DFT results

Q: What does vdW-DF-cx give for WTl2Se4 (space group C222)?
A: The formation energy is -0.2 eV/atom.

Q: What does r²SCAN+rVV10 give for CuBaN (space group Cmcm)?
A: The formation energy is -0.5 eV/atom.